Calculated properties

Calculations on monoclinic silver metasilicate in #14 with DFT-HSE06 yield a calculated bandgap of 1.85 eV.

Calculations on rhombohedral barium titanate with DFT-r2SCAN yield a calculated bandgap of 2.72 eV. Experimentally, BaTiO3 (tetragonal, P4mm) has a band gap of 3.2 eV.

With r²SCAN+D3(BJ), we obtain for alpha-KHF2 in I4/mcm a calculated bandgap of 8.09 eV.

Calculations on GeS2 in Ibam (on the lattice of SiS2) with HSE06+D3 yield a calculated bandgap of 3.23 eV. Measurements on unstrained GeS2 (amorphous) find an optical gap of 3.2 eV (298 K, approximate).